First-principles data

Within r2SCAN+rVV10, (Mg, Ti) co-doped layered hexagonal AlN with 16.7% Mg and 16.7% Ti on the cation sites, layers held flat (in-plane lattice fixed to that of wurtzite (0001) at -3% biaxial strain, one Al₃₂Mg₈Ti₈N₄₈ special quasirandom structure) (remark: not checked against measurements) is found to have a ΔE relative to the wurtzite film of 499.2 meV per formula unit.

Within DFT (LDA), (Mg, Hf) co-doped layered hexagonal AlN with 16.7% Mg and 16.7% Hf on the cation sites, layers held flat (in-plane lattice fixed to that of wurtzite (0001) at +1% biaxial strain, one Al₃₂Mg₈Hf₈N₄₈ special quasirandom structure) (remark: not checked against measurements) is found to have a ΔE relative to the wurtzite film of 157.4 meV per formula unit.

Within r2SCAN+rVV10, zirconium-doped, cation-deficient Al₀.₇₅Sc₀.₂₅N, hexagonal BN-like polymorph with planarity enforced, 6.25% dopant and 2.08% compensating vacancies on cation sites (in-plane lattice fixed to that of wurtzite (0001) at +1% biaxial strain, one Al₃₂Sc₁₂Zr₃N₄₈ special quasirandom structure) (remark: not checked against measurements) is found to have a ΔE relative to the wurtzite film of 148.9 meV per formula unit.

(Ca, Hf) co-doped layered hexagonal AlN with 16.7% Ca and 16.7% Hf on the cation sites, layers held flat (in-plane lattice fixed to that of wurtzite (0001) at +1% biaxial strain, one Al₃₂Ca₈Hf₈N₄₈ special quasirandom structure) was studied in DFT-PBEsol (remark: not checked against measurements), where its ΔE relative to the wurtzite film equals 214.3 meV per formula unit.

Within DFT-PBEsol, (Zn, Zr) co-doped layered hexagonal AlN with 8.33% Zn and 8.33% Zr on the cation sites, layers held flat (in-plane lattice fixed to that of wurtzite (0001) at -2% biaxial strain, one Al₄₀Zn₄Zr₄N₄₈ special quasirandom structure) (remark: not checked against measurements) is found to have a ΔE relative to the wurtzite film of 465.9 meV per formula unit.

(Zn, Hf) co-doped layered hexagonal AlN with 8.33% Zn and 8.33% Hf on the cation sites, layers held flat (in-plane lattice fixed to that of wurtzite (0001) at -1% biaxial strain, one Al₄₀Zn₄Hf₄N₄₈ special quasirandom structure) was studied in HSE06 on r2SCAN+rVV10 geometries (remark: not checked against measurements), where its ΔE relative to the wurtzite film equals 428.9 meV per formula unit.